DFT results

compound  space group  method  remark  result
SrCeO3  R-3  r²SCAN  -  energy gain upon hole self-trapping 0.30 eV; hole polaron level depth (ε_pol − E_VBM) 0.80 eV
triclinic TiZr3O8  P-1  r²SCAN  -  energy gain upon hole self-trapping 0.44 eV; hole polaron level depth (ε_pol − E_VBM) 1.47 eV; depth of the small hole polaron state localised on oxygen 1.47 eV
MgGaGeN3  Cc  r²SCAN  no self-trapped carrier was found  energy gain upon hole self-trapping 0.00 eV
monoclinic magnesium tungstate  -  r²SCAN  -  energy gain upon hole self-trapping 0.712 eV; hole polaron level depth (ε_pol − E_VBM) 1.91 eV
tetragonal zinc diarsenide  P4_32_12  r²SCAN  no self-trapped carrier was found  energy gain upon hole self-trapping 0.00 eV
rhombohedral Sb2Se2S  R-3m  r2SCAN+rVV10  no self-trapped carrier was found  energy gain upon hole self-trapping 0.00 eV
delafossite silver indium oxide  R-3m  r²SCAN  no self-trapped carrier was found  energy gain upon hole self-trapping 0.00 eV
tetragonal Ga2SiSe  I-42d  r²SCAN  no self-trapped carrier was found  energy gain upon hole self-trapping 0.00 eV
cubic Cd3MgS4  P-43m  r2SCAN+rVV10  no self-trapped carrier was found  energy gain upon hole self-trapping 0.00 eV
Cs2Te2  Pbam  r2SCAN+rVV10  no self-trapped carrier was found  energy gain upon hole self-trapping 0.00 eV
tetragonal SnGa4Sb2Se  I-42m  r²SCAN  no self-trapped carrier was found  energy gain upon hole self-trapping 0.00 eV
zinc-blende GeSi  F-43m  r2SCAN+rVV10  no self-trapped carrier was found  energy gain upon hole self-trapping 0.00 eV
Ga4GeC4  P63mc  r²SCAN  no self-trapped carrier was found  energy gain upon hole self-trapping 0.00 eV
cubic aluminum nitride  F-43m  r2SCAN+rVV10  no self-trapped carrier was found  energy gain upon hole self-trapping 0.00 eV
orthorhombic In2Ca3O6  Pbam  r²SCAN  -  energy gain upon hole self-trapping 0.505 eV; hole polaron level depth (ε_pol − E_VBM) 1.66 eV
monoclinic In4HgTe2Se  Cm  r2SCAN+rVV10  no self-trapped carrier was found  energy gain upon hole self-trapping 0.00 eV
orthorhombic Sc3BiS6  Pnma  r2SCAN+rVV10  -  energy gain upon hole self-trapping 0.12 eV; hole polaron level depth (ε_pol − E_VBM) 0.55 eV
tetragonal Sn2BeMgP4  I-4  r²SCAN  no self-trapped carrier was found  energy gain upon hole self-trapping 0.00 eV
CaMg2Bi2  P-3m1  r²SCAN  no self-trapped carrier was found  energy gain upon hole self-trapping 0.00 eV
HgCd3S4  P-43m  r2SCAN+rVV10  no self-trapped carrier was found  energy gain upon hole self-trapping 0.00 eV
CsTmCdTe3  Cmcm  r2SCAN+rVV10  no self-trapped carrier was found  energy gain upon hole self-trapping 0.00 eV
beta-silicon carbide  -  r²SCAN  no self-trapped carrier was found  energy gain upon hole self-trapping 0.00 eV
zircon-type ZrSiO4  -  r²SCAN  -  energy gain upon hole self-trapping 0.32 eV; hole polaron level depth (ε_pol − E_VBM) 1.27 eV
Ag2ZnSiS4  Pc  r²SCAN  no self-trapped carrier was found  energy gain upon hole self-trapping 0.00 eV
tetragonal BeCd3Te4  I-42m  r2SCAN+rVV10  no self-trapped carrier was found  energy gain upon hole self-trapping 0.00 eV
tetragonal ZnNdAsO  P4/nmm  r²SCAN  no self-trapped carrier was found  energy gain upon hole self-trapping 0.00 eV
TiGe4O10  P-1  r²SCAN  -  energy gain upon hole self-trapping 0.02 eV; hole polaron level depth (ε_pol − E_VBM) 0.71 eV
orthorhombic AlSiCN  Pmn2_1  r2SCAN+rVV10  no self-trapped carrier was found  energy gain upon hole self-trapping 0.00 eV
tetragonal SnTiO4  P-42_1m  r²SCAN  -  energy gain upon hole self-trapping 0.279 eV; hole polaron level depth (ε_pol − E_VBM) 1.28 eV
CdZn4Te4S  Imm2  r2SCAN+rVV10  no self-trapped carrier was found  energy gain upon hole self-trapping 0.00 eV
orthorhombic Tm2SrS4  Pnma  r²SCAN  no self-trapped carrier was found  energy gain upon hole self-trapping 0.00 eV
corundum-type Nb2Mg4O9  -  r²SCAN  -  energy gain upon hole self-trapping 0.827 eV; hole polaron level depth (ε_pol − E_VBM) 2.18 eV